Calculated properties

Task: estimate the r²SCAN result for orthorhombic Pt1 Sm1 Sn1 in Pnma.
Answer: real dielectric function ε$_{1}$(633 nm) -0.27 and imaginary part of the dielectric function at 633 nm 13

Q: What does r²SCAN give for Ti5Ta2Co2Zn in P4/mbm?
A: The N(E$_{F}$) is 0.70 per eV per atom.